Calculated properties

| Crystal | Symmetry | Case | Theory | Remark | Result | experimental value |
|---|---|---|---|---|---|---|
| Hg2 Se7 Zn5 | No. 119 | - | MACE-MPA-0+D3(BJ) (machine-learned potential) | without LO-TO splitting | highest zone-center phonon 230 cm⁻¹ | - |
| V2CoGa | Immm | +1.12% shear strain between [001] and [010] | DFT-PBEsol | - | density of states within about 0.2 eV of the Fermi level 0.889 states/eV per atom; mean Fermi velocity 2.522 10⁵ m/s; energy relative to the unstrained cell 0.412 meV/atom; shear stress 0.962 GPa | - |
| Mg2 O8 Sb2 Sr1 | No. 148 | biaxially strained by +2.25% in the (0001) plane | DFT-r2SCAN | - | hole mass (harmonic mean over directions) 2.951 m_e; energy relative to the unstrained cell 7.374 meV/atom; mean in-plane stress, positive in tension 4.031 GPa | - |
| As2SSe2 | R-3m | at 8 GPa | MN12-L | - | calculated band gap 0.32 eV | As2SSe2 (amorphous) at ambient pressure: optical gap = 1.62 eV (298 K, photon energy where absorption coefficient is about 8 cm-1, optical transmission) |
| Cu1 Hf1 Pd2 | No. 123 | - | PET-MAD-S 1.6 (machine-learned potential) | without LO-TO splitting | highest zone-center phonon 210 cm⁻¹ | - |
| magnesium orthosilicate (Mg₂SiO₄) | No. 164 | - | SCAN | doubtful: it includes the strain energy of another functional's geometry | formation energy -3.10 eV per atom | Mg2SiO4 (forsterite, Pnma): formation enthalpy = -2178.5 kJ/mol (298 K) |
| Bi1 C2 Cl4 N3 | No. 63 | - | r2SCAN+D3(BJ) | - | density 3.397 g/cm³; mean distance to the nearest neighbour 1.719 Å; lattice constant a 7.781 Å; lattice constant b 13.50 Å; lattice constant c 7.761 Å; mean distance from the Bi site to its 2 nearest neighbours 2.272 Å | - |
| S4 Ta1 Te4 W3 | No. 6 | - | rev-vdW-DF2 | - | formation energy -0.53 eV per atom | - |
| ZnGa2SnO6 | R3 | +3% uniaxial strain along [11-20] | DFT-HSE06 | - | calculated band gap 3.59 eV | - |
| C₁₄H₁₂N₂O₄ | No. 2 | under an applied pressure of 1.5 GPa | DFT (LDA) | doubtful: it relaxed to a cell whose proportions differ from the given one's by over 8% | calculated smallest direct gap 2.225 eV | - |
| yttrium monocarbide (YC) | No. 187 | - | DFT-r2SCAN | - | volume 16.7 Å³ per atom | - |
| Ag1 Co3 Nb2 | No. 166 | - | mBEEF | doubtful: the average over energy may be far from the value at the Fermi level itself, and can even change the other way | density of states within about 0.2 eV of the Fermi level 1.298 states/eV per atom | - |